Computed values

According to HSE06, Y2Sc2CAs2 [I4/mmm, #139] has a density of states within about 0.2 eV of the Fermi level of 0.642 states/eV per atom.

According to HSE06, NaAlSiSe4 [I-4, #82] (on the lattice of AgAlSiSe4) has a mean distance to the nearest neighbour of 2.356 Å and a mean distance from the Na site to its 4 nearest neighbours of 2.735 Å.

According to SevenNet-0 (machine-learned potential), GdZnAsO [R-3m, #166] has a volume of 18.2 Å³/atom.

According to MACE-MPA-0 (machine-learned potential), In2Ga3Ge [Pm, #6] (remark: doubtful) has a volume of 21.8 Å³/atom.

According to HSE06+D3(BJ), Sc3AsS2Se4 [Cm, #8] (remark: without LO-TO splitting) has a top optical phonon of 343 cm-1.

According to rVV10, In3GaSb4Se4 [Cm, #8] has a calculated band gap of 0.56 eV.

According to SCAN+rVV10, Ca2Pd3Si [R-3m, #166] has a density of states within about 0.2 eV of the Fermi level of 0.307 states/eV per atom.

According to r2SCAN, CaZn2GaSi [I-4m2, #119] (on the lattice of CaZn2AlSi) has a density of states within about 0.2 eV of the Fermi level of 0.179 states/eV per atom, a Drude plasma energy (mean over directions) of 5.560 eV, a Drude plasma energy (in the basal plane) of 6.671 eV, a Drude plasma energy (along c) of 1.927 eV, a resistivity times mean free path, ρλ (mean over directions) of 18.65 10⁻¹⁶ Ω m² and a resistivity times mean free path, ρλ (in the basal plane) of 13.10 10⁻¹⁶ Ω m².

According to SevenNet-0 (machine-learned potential), Li3Te2 [P4mm, #99] (remark: without LO-TO splitting) has a top optical phonon of 343 cm-1.

According to PBEsol+D3, LiAgSO4 [I-4, #82] has an energy of formation of -1.40 eV/atom.

At the optB86b-vdW level, AuNi2Zn [I-4m2, #119] shows a density of states within about 0.2 eV of the Fermi level of 1.051 states/eV per atom and a mean Fermi velocity of 2.423 10⁵ m/s.

At the evGW0@r2SCAN level, SnSi3 [Pmmn] shows a calculated band gap of 0.86 eV.